DFT results

Al3P2As (P3m1) by PBE (remark: without LO-TO splitting) -> highest zone-center phonon frequency 427 cm⁻¹
CsGeI2Br (Pmmm), -1% biaxial strain in the (001) plane by PBE -> hole mass (harmonic mean over directions) 0.338 m_e, energy relative to the unstrained cell 0.985 meV/atom, mean in-plane stress, positive in tension -0.394 GPa
CdZnO2 (P3m1), +1% biaxial strain in the (0001) plane by PET-OMat-S (machine-learned potential) (remark: without LO-TO splitting) -> highest zone-center phonon frequency 501 cm⁻¹
CdCl2 (R-3m) by revPBE+D3(BJ) (remark: doubtful) -> hole mass (harmonic mean over directions) 1.236 m_e
Cd4Pb2S3Se3 (P3m1) by LDA -> formation energy -0.47 eV per atom
TlCsGe2Cl6 (P4/mmm) by MACE-MPA-0 (machine-learned potential) -> volume 30.0 Å³ per atom
PtSe2 (platinum diselenide), sheet by CHGNet 0.3.0 (machine-learned potential) -> mean in-plane Young's modulus of the sheet 16.92 N/m
VHfCSi (R3m) by PBEsol (remark: doubtful: the average over energy may be far from the value at the Fermi level itself, and can even change the other way) -> density of states within about 0.2 eV of the Fermi level 0.694 states/eV per atom
TiWO4 (Cmmm), +1.5% shear strain between [010] and [100] by PBE -> density of states within about 0.2 eV of the Fermi level 0.639 states/eV per atom, energy relative to the unstrained cell 0.301 meV/atom, shear stress 0.598 GPa
Zn2SnGeO6 (R3) by HSE06 -> computed band gap 3.38 eV
Nb2O5 (Pmmn) by r2SCAN -> computed smallest direct gap 3.374 eV [measured: Nb2O5 (orthorhombic, Pbam): band gap 3.5 eV]
MgAlCH (P4/mmm), +1.5% uniaxial strain along [110] by RPBE -> density of states within about 0.2 eV of the Fermi level 0.114 states/eV per atom, energy relative to the unstrained cell 1.024 meV/atom, uniaxial stress, positive in tension 2.115 GPa
Ni8CoFe3 (Pmmm), -2.4% biaxial strain in the (001) plane by PBEsol -> lattice constant a 3.390 Å, lattice constant b 3.429 Å, lattice constant c 10.70 Å, density 9.294 g/cm³, mean distance to the nearest neighbour 2.411 Å, shortest distance from Co to its first shell of neighbours 2.411 Å
SnSeTe (P3m1) by PBE+D3(BJ) -> density of states within about 0.2 eV of the Fermi level 0.507 states/eV per atom, elastic constant C11 78.70 GPa, elastic constant C12 39.28 GPa, elastic constant C13 47.75 GPa, elastic constant C33 62.77 GPa, elastic constant C44 -0.23 GPa
natrite (sodium carbonate), +1.2% biaxial strain in the (100) plane by PBE (remark: doubtful) -> hole mass (harmonic mean over directions) 3.130 m_e
ZnSn2O3 (Cmm2) by RPBE (remark: doubtful: it relaxed to a cell whose proportions differ from the given one's by over 8%) -> formation energy -1.10 eV per atom
FeSi-type OsSi (P213) by HSE06@PBE -> computed band gap 1.05 eV [measured: band gap 0.34 eV (cubic)]
Sn4Pt (Ccce), -2% biaxial strain in the (001) plane by PBEsol -> density of states within about 0.2 eV of the Fermi level 0.282 states/eV per atom, energy relative to the unstrained cell 8.904 meV/atom, mean in-plane stress, positive in tension -3.343 GPa
ZrSiC2 (P3m1) by PET-OMAD-S (machine-learned potential) -> shear modulus (Hill average) 31.76 GPa, Young's modulus (Hill average) 89.44 GPa, elastic constant C11 278.5 GPa, elastic constant C12 94.30 GPa, elastic constant C13 99.83 GPa, elastic constant C33 320.1 GPa
Ga2YLaO6 (P4/mmm), at 4 GPa by r2SCAN -> volume 11.1 Å³ per atom
Ti3PtGe4 (Pm) by PBEsol -> mean distance from the Ge site to its 9 nearest neighbours 2.709 Å
AlIn2P2Sb (I-4m2), on the lattice of In2AlAs2Sb by HSE06 -> computed smallest direct gap 0.553 eV
SnRb4S4 (P-43m) by PBEsol -> bulk modulus 17 GPa
PdPt3Si4 (Pm), +1.2% shear strain between [001] and [100] by SevenNet-0 (machine-learned potential) -> energy relative to the unstrained cell 0.378 meV/atom, shear stress 0.638 GPa
InCuSTe (I212121), +2.4% shear strain between [100] and [010] by PBE -> mean distance to the nearest neighbour 2.470 Å, shortest distance from Te to its first shell of neighbours 2.630 Å, longest distance from Te to its first shell of neighbours 2.807 Å
NbTaZr2N4 (P-6m2), -0.75% biaxial strain in the (11-20) plane by r2SCAN -> density of states within about 0.2 eV of the Fermi level 0.394 states/eV per atom
InBPSb (R3m), at 3 GPa by PBEsol -> volume 20.8 Å³ per atom
delta′-NbN (P63/mmc), +3% biaxial strain in the (0001) plane by PBEsol -> lowest optical phonon at the zone centre (negative if imaginary) 143.4 cm⁻¹
In4Ga2P3Sb3 (P3m1) by PET-MAD-S 1.6 (machine-learned potential) -> formation energy -0.21 eV per atom
alpha-beryllium bromide by GW (G0W0 from PBE) -> computed band gap 7.66 eV
Sr10Ge3Si3 (F222), +1.5% biaxial strain in the (100) plane by PET-OMAD-S (machine-learned potential) -> energy relative to the unstrained cell 3.073 meV/atom, mean in-plane stress, positive in tension 1.048 GPa
IrRu6 (P-3m1), at 3 GPa by PBE -> density of states within about 0.4 eV of the Fermi level 0.818 states/eV per atom